With r²SCAN, we obtain for tetragonal CaHfV₂O₈ (#119) a computed largest eigenvalue gap in the neighborhood of the Fermi level of 2.928 eV and a computed energy separation between the highest filled and lowest empty states of 2.928 eV.
Calculations on rhombohedral trinickel carbide with AM05 yield an average DOS within approximately ±0.4 eV of the Fermi level of 0.628 states/eV per atom.
With PBEsol, we obtain for a (001)-oriented surface of orthorhombic RbKS (#62) (9.4 Å film) a VBM depth below vacuum of 2.94 eV.
Calculations on MgY3Ir3Zn2 (Amm2) with HSE12s yield a computed bandgap of 0.00 eV.
With SCAN+rVV10, we obtain for trigonal Hf₂CrN₃ (#164) an average DOS within approximately ±0.4 eV of the Fermi level of 0.259 states/eV per atom, a spin polarization near EF of -30.72 % and a highest spin moment of any atom of 2.344 μ_B.
Calculations on trigonal Ba₃Sr₂Nb₄O₁₅ (#156) with r²SCAN yield an enthalpy of formation of -3.25 eV/atom.
With rVV10, we obtain for trigonal TiMoS₂Se₂ (#156) an average DOS within approximately ±0.4 eV of the Fermi level of 0.324 states/eV per atom.
With r²SCAN, we obtain for monoclinic TiSn₂PtS₈ (#10) an average DOS within approximately ±0.4 eV of the Fermi level of 0.157 states/eV per atom.